Computed values

According to DFT (PBEsol), ordered In0.5Al0.5P0.5Sb0.5 (space group P2_1/m, #11) has a ΔEf of -0.11 eV atom⁻¹.